First-principles data

Ga-Zn-O in the amorphous phase (Ga:Zn at. ratio 1:1), O atom (bonded to 1 Ga and 3 Zn; 2.84 Å from the defect) at an O vacancy holding one H (charge -1; as H on metal; the missing O was bonded to 2 Ga and 1 Zn; nearest metals Ga at 1.7 Å, Ga at 2.0 Å, Zn at 2.2 Å, Ga at 3.6 Å and Ga at 3.6 Å); DFT-r2SCAN (remark: not checked against measurements; a learned potential made the glass; metals trap two of the electrons; without the cell's charged background, about 0.2 eV higher per unit of positive charge; with the core hole its sign may differ); initial-state O 1s binding-energy shift (relative to its element's mean in the defect-free film) 0.37 eV; initial-state O 1s binding-energy shift (relative to the same atom without the defect) -0.23 eV
Ta at the coincidence interface of Ir(111) with Ta-terminated WC-type TaN(0001), one solute atom per 1.02 nm², with TaN strained 2.7% and 2.7% to fit a 16:13 surface-cell match at 13.9° rotation; RPBE (remark: the same calculation in r2SCAN missed its lab check; an idealized interface, with no sites tried inside the TaN; the conductor would break within itself first); Rice-Wang change in the work of separation per solute atom (negative if embrittling) (solute on the TaN fracture surface) 3.09 eV
single interstitial Be atom in a-Ta₅₀Si₂₀N₃₀, starting positions at the largest voids, after relaxation, mean over sites; PBEsol on r²SCAN geometries (remark: the same calculation in r2SCAN missed its lab check; a learned potential made the glass; single hops understate the barrier to diffusion); barrier of the easiest single hop 0.93 eV; solution energy at the easiest hop's saddle (against bulk Be) 0.95 eV
hydroxylated m-HfO₂(001) slab with 7.6 bridge-bonded OH per nm² of surface, surface O atom (bonded to 2 Hf, and to Sn of the adsorbate; 0.1 Å below the adsorbate-free surface's top heavy atom) beside reacted Sn(NMe2)4 (turned into C8H25N4Sn (with H from the slab, on Hf and O)), areal coverage of 0.95 per square nanometer; HSE06 ΔSCF on r²SCAN+rVV10 geometries (remark: its lab check passed, but had no case like this; other products may be lower); core-level O 1s binding energy (from the vacuum level of the adsorbate-free surface, calibrated to one measured line) 535.15 eV; core-level O 1s binding-energy shift (relative to the substrate's own line) -0.16 eV
GaN, germanium–manganese complex (GeGa–MnGa), net magnetization 3 μB (q = +2), 4 μB (q = +1); DD-r²SCAN (remark: the pair isn't bound at some charges); transition level above valence band (+2/+1) 0.60 eV; transition level below conduction band (+2/+1) 3.09 eV
Ni3Si (Pm-3m), Ge on Ni's site, rich limits set by the pure elements or spontaneous vacancies, ignoring other compounds; PBEsol on r²SCAN geometries (remark: not checked against measurements); solution energy (Ni-rich, Ge from bulk Ge) 0.55 eV; solution energy (Si-rich, Ge from bulk Ge) -0.16 eV
N on O's site near the interface of amorphous SiO2 on amorphous InGaZnO4, 2.5 Å into the amorphous InGaZnO4 from interface 1, at a site bonded to 1 Ga + 1 In + 1 Zn, Fermi level at the VBM of amorphous InGaZnO4, against N2 molecules and O2 molecules; DFT-r2SCAN (remark: one site in one model; a nearby site is lower; a lower state of another sort isn't counted; includes a wider rearrangement of the stack; not converged with the cell's size; not checked against measurements); formation energy (charge +3) 2.43 eV
bare Co(0001) surface, surface Co atom (bonded to H and 9 Co; level with the adsorbate-free surface's top heavy atom; one of 6 alike) beside the adsorbed product of the step SiH2* → SiH* + H* (earlier: SiH4 dissociates at its bond to H, then the fragment gives H to the face), areal coverage of 1.19 per square nanometer; RPBE ΔSCF on r²SCAN+rVV10 geometries (remark: its lab check passed, but had no case like this; its calibration, in a metal, may not carry over; the product may have lower forms; about the mean of a spin-split line); core-level Co 2p3/2 binding energy (from the Fermi level, calibrated to one measured line) 778.16 eV
In-Zn-O in the amorphous phase (In:Zn at. ratio 5:1), O atom (bonded to 4 In; 2.58 Å from the defect) at an O vacancy with one H 2.8 Å away (charge -1; as H on metal; the missing O was bonded to 3 In; the metals nearest to the vacant site are In at 1.5 Å, In at 1.9 Å, In at 2.3 Å, In at 2.8 Å and In at 3.4 Å); DFT-r2SCAN (remark: such values missed their lab check; a learned potential made the glass; metals trap two of the electrons, and in HSE06 such forms are almost never as stable as charge +1); quadrupole coupling C_Q of ¹⁷O 3.13 MHz; field-gradient asymmetry η 0.53
•Si≡O3 defect near the SiO₂/Si(110) interface, 4.3 Å into the amorphous SiO2 from interface 2, total charge 0, reaction: Si• + H2O → Si-OH + H; r²SCAN+rVV10 (remark: one path at one site in one model; an end point may not be fully relaxed; the path dips below its end; not checked against measurements); energy of the final state relative to the neutral dangling bond alone and H2O in the gas -0.78 eV
first intermediate in the aqueous cleavage of the Si-O bond of Si(OH)3-OB(OH)3⁻ (a cluster model of borosilicate glass) by H3PO4 with H3O⁺, 3 further explicit waters, etchant at 1 mol/L, its parts already together, associative path; at this point: adduct; ωB97M-V/SMD//B3LYP-D4; Si-O Wiberg bond order (bond to the leaving group) 0.66; intrinsic atomic orbital charge on the central Si 1.87 e; intrinsic atomic orbital charge on the leaving O -0.88 e
P21/c Hf₀.₅Zr₀.₅O₂ with 3.12% of the cations replaced by Zn and 3.12% by W, σ = 0, single SQS configuration, Hf₁₅Zr₁₅ZnWO₆₄; DFT (LDA) (remark: not checked against measurements); mean optical permittivity 5.24